| formula | symmetry | case | theory | remark | result |
|---|---|---|---|---|---|
| Fe3Pt2Pd3 | P-4m2 | +4.5% biaxial strain in the (001) plane | MACE-MPA-0 (machine-learned potential) | - | strain energy 32.51 meV atom⁻¹; mean in-plane stress σ∥ (positive = tensile) 6.978 GPa |
| SnTeS₄ | No. 10 | shear strain of +1.5% between the [100] and [010] directions | r2SCAN+D3(BJ) | - | strain energy 0.155 meV atom⁻¹; shear stress 0.142 GPa |
| CdMgZn3O5 | P1 | +2.4% uniaxial strain along [010] | PET-OMAD-S (machine-learned potential) | - | strain energy 2.116 meV atom⁻¹; uniaxial tensile stress (negative in compression) 2.373 GPa |
| WReSeS₃ | - | sheet, uniaxial strain εxx = -2%, x ∥ shortest lattice vector | PET-OMAD-S (machine-learned potential) | - | strain energy 3.857 meV atom⁻¹; 2D uniaxial stress σ (positive in tension) -2.194 N/m |
| ZnGaAlS₄ | No. 82 | +2.4% (001) biaxial strain, out-of-plane dimension fixed | MACE-MPA-0 (machine-learned potential) | - | strain energy 7.186 meV atom⁻¹; mean in-plane stress σ∥ (positive = tensile) 2.128 GPa |
| Pb3CdSSe3 | P4mm | +1% biaxial strain in the (001) plane, other dimensions held | PBEsol | - | strain energy 2.157 meV atom⁻¹; mean in-plane stress σ∥ (positive = tensile) 1.418 GPa |
| MgPtNiIn | No. 216 | +2% [111] uniaxial strain, lateral dimensions fixed | PET-OMAD-S (machine-learned potential) | - | strain energy 4.078 meV atom⁻¹; uniaxial tensile stress (negative in compression) 4.086 GPa |
| SrNiCuAu | No. 6 | (100) biaxial strain, ε = +0.5% | PET-OMat-S (machine-learned potential) | - | strain energy 0.300 meV atom⁻¹; mean in-plane stress σ∥ (positive = tensile) 0.459 GPa |
| Cd3Hg2S3Te2 | I-4m2 | +2.4% uniaxial strain along [001] | SevenNet-0 (machine-learned potential) | - | strain energy 1.197 meV atom⁻¹; uniaxial tensile stress (negative in compression) 0.547 GPa |
| Ti₂Fe | No. 139 | (110) biaxial strain, ε = +1.5% | EAM (force field) | doubtful: it relaxed to a cell whose proportions differ from the given one's by over 8% | strain energy 5.059 meV atom⁻¹; mean in-plane stress σ∥ (positive = tensile) 3.450 GPa |
| Al₄N₂AsSb | No. 25 | +2% (100) biaxial strain, out-of-plane dimension fixed | PET-OMAD-S (machine-learned potential) | doubtful: it relaxed to a cell whose proportions differ from the given one's by over 8% | strain energy 7.130 meV atom⁻¹; mean in-plane stress σ∥ (positive = tensile) 3.156 GPa |
| silver antimony sulfide (AgSbS₂) | No. 62 | (010) biaxial strain, ε = -0.5% | PET-OMat-S+D3(BJ) (machine-learned potential) | - | strain energy 0.289 meV atom⁻¹; mean in-plane stress σ∥ (positive = tensile) -0.396 GPa |